Computed values

a Hf₂Ge(100) slab (I4/mcm, no. 140) (film thickness 6.5 Å) was studied in GGA-PBEsol, where its electronic DOS in a window of about ±0.2 eV centered on the Fermi energy equals 0.852 states/eV per atom.
Within r²SCAN, a Nb₂Ta₂HfC₅(001) slab (C2/m, no. 12) (film thickness 10.0 Å) is found to have an electronic DOS in a window of about ±0.2 eV centered on the Fermi energy of 0.293 states/eV per atom.
Within TM, HgCu₂GeS₃Se (Cm, no. 8) (remark: doubtful: it includes the strain energy of another functional's geometry) is found to have a ΔH_f of -0.24 eV atom⁻¹.
Within GGA-PBEsol, a Ru₆V₅Mg(001) slab (Immm, no. 71) (film thickness 6.3 Å) is found to have an electronic DOS in a window of about ±0.2 eV centered on the Fermi energy of 1.102 states/eV per atom.
Se₄TeO (C2, no. 5) was studied in rev-vdW-DF2, where its electron effective mass m* equals 0.61 m_e.
Within r²SCAN, the (110) surface of RuIrO4 (I41md) (11.2 Å film) is found to have an electronic DOS in a window of about ±0.2 eV centered on the Fermi energy of 0.623 states/eV per atom.
Mo₂TiHfN₂ (Imma, no. 74) was studied in r²SCAN, where its mass per unit volume equals 9.866 g/cm³, its ⟨d_NN⟩ equals 2.150 angstrom, its unit-cell edge length a equals 4.424 angstrom, its b equals 4.426 angstrom, its lattice parameter c equals 15.34 angstrom and its average distance between Hf and its 5 nearest neighbours equals 2.213 angstrom.
Within BEEF-vdW, an Ir dopant on a Mg site in cubic MgO₂ (1/8 substitution) is found to have a substitution energy of 6.33 eV.
Neutral Ni on the Si site in Ni₂Pt₂GeSi (P4mm, no. 99) (24-atom host supercell, chemical potentials taken from the elemental phases) was studied in r²SCAN, where its formation enthalpy equals 2.45 eV.
GaAgLa₆ (C2/m, no. 12) was studied in r²SCAN (remark: doubtful: it relaxed to a cell whose proportions differ from the given one's by over 8%), where its electronic DOS in a window of about ±0.4 eV centered on the Fermi energy equals 0.950 states/eV per atom.
Within rVV10, neutral Li on the Zr site in SnRhZrLi (F4̄3m, no. 216) (32-atom host supercell, chemical potentials taken from the elemental phases) (remark: doubtful: it includes the strain energy of another functional's geometry) is found to have a formation enthalpy of 1.68 eV.
RhRu (P3̄m1, no. 164) was studied in r²SCAN, where its unit-cell edge length a equals 2.707 angstrom, its lattice parameter c equals 8.589 angstrom, its mass per unit volume equals 12.43 g/cm³, its ⟨d_NN⟩ equals 2.621 angstrom and its minimum nearest-neighbour distance equals 2.589 angstrom.
Within HSE06, a Mg₂Ba₃(101) slab (P4/mmm, no. 123) (film thickness 16.8 Å) (remark: doubtful: it includes the strain energy of another functional's geometry) is found to have an E_surf of 0.46 J/m2.
As measured, undoped TaKO3 (perovskite, Pm-3m) has a band gap of 3.5 eV (approximate). Neutral H at an interstitial site in TaKO₃ (Cmmm, no. 65) (30-atom supercell) was studied in r2SCAN+D3(BJ), where its calculated maximum gap around the Fermi energy equals 2.924 eV and its calculated HOMO-LUMO energy gap ΔE_HL equals 0.000 eV.
Hf substituting for Ti in Ti2GeO6 (P42/mnm) (1 in 8) was studied in HSEsol, where its calculated maximum gap around the Fermi energy equals 3.072 eV and its calculated HOMO-LUMO energy gap ΔE_HL equals 3.072 eV.
Within GGA-PBEsol, a neutral vacancy on the Cs sublattice in Zn₃Cs₂S₄ (Ibam, no. 72) (36-atom supercell) is found to have a calculated maximum gap around the Fermi energy of 2.885 eV and a calculated HOMO-LUMO energy gap ΔE_HL of 0.000 eV.
Within GGA-PBEsol, Ni₆Co₂Ti₃Sc (Cm, no. 8) is found to have an electronic DOS in a window of about ±0.4 eV centered on the Fermi energy of 1.131 states/eV per atom and a ΔH_mix relative to ScTi₃Co₈ (R3m) and ScTi₃Ni₈ (R3m) of 4.848 meV per atom.
Within r²SCAN, a P dopant on an As site in Pd₇MgSb₂As₂ (C2/m, no. 12) (1/8 substitution) is found to have an electronic DOS in a window of about ±0.4 eV centered on the Fermi energy of 0.419 states/eV per atom.
The (110) surface of Ga2AlN3 (C2221) (8.5 Å film) was studied in GGA-PBEsol, where its CBM depth below vacuum equals 5.68 eV.
Within HISS, CuGdOSe (P4/nmm, no. 129) is found to have a maximum atom-resolved spin moment of 6.924 μ_B.
Within HSE06, AlScYN₃ (Cm, no. 8) is found to have a ΔH_f of -1.54 eV atom⁻¹.
Within HSE06, a Pd₃AsSe(001) slab (C2/m, no. 12) (film thickness 19.2 Å) is found to have a calculated bandgap energy of 0.00 eV.
Within HSE06, a neutral vacancy on the Sn sublattice (site 3 of 3) in Sn₃Ge₇ (Imm2, no. 44) (30-atom supercell) is found to have an electronic DOS in a window of about ±0.4 eV centered on the Fermi energy of 0.219 states/eV per atom.
Neutral Ga on the Pd site in GaPdRhMg (F4̄3m, no. 216) (32-atom host supercell, chemical potentials taken from the elemental phases) was studied in LDA (remark: doubtful: it includes the strain energy of another functional's geometry), where its formation enthalpy equals 1.89 eV.